Q: What does PET-OMAD-S (machine-learned potential) give for LiMgAs (space group F-43m)?
A: The longitudinal sound velocity vl (polycrystalline) is 5.648 km s⁻¹, the aggregate shear-wave velocity VS is 3.347 km s⁻¹ and the Debye temperature from elastic constants is 410.7 K.

Task: estimate the DFT-PBEsol result for BaVAsO6 (space group P312).
Answer: conduction-band effective mass 0.97 m_0